Computed values

formula, space group, system, theory, result
K2ScSi4O10F, #87, holes, HSE06 + spin-orbit coupling, "S (600 K, doping 1e+18 cm⁻³) 740 uV/K; S (600 K, doping 1e+19 cm⁻³) 542 uV/K; S (600 K, doping 1e+20 cm⁻³) 343 uV/K; S (600 K, doping 1e+21 cm⁻³) 144 uV/K"
CaGeSe2, Pm, -, r2SCAN+rVV10 and r2SCAN, average LO phonon energy 22 meV
Hg2CdS3, Cmc21, -, r2SCAN+rVV10, phonon cut-off frequency ν_max 296 cm⁻¹; mean phonon frequency 157 cm⁻¹; Debye temperature from the mean phonon frequency 300 K; largest phonon DOS gap 73 cm⁻¹; E_ZPE 29.1 meV per atom; cv at 298 K 0.230 J/(g K)
Y4N2Te2S, #12, at a temperature of 300 K, r²SCAN, lattice thermal conductivity along the a axis within a single 100 nm grain 2.9 W/m·K; b-axis lattice thermal conductivity of a single 100 nm grain 4.2 W/m·K; c-axis lattice thermal conductivity of a single 100 nm grain 2.5 W/m·K